Simulation summary

C2H7N3O2 (P-1) / HISS (remark: doubtful) / hole conductivity effective mass (directional harmonic mean): 3.167 m0